DFT results

formula; space group; functional; magnetisation [T]; spin polarisation at Fermi level [%]
monoclinic La₈RuPd₂; C2/m, no. 12; r2SCAN meta-GGA; 0.036; 20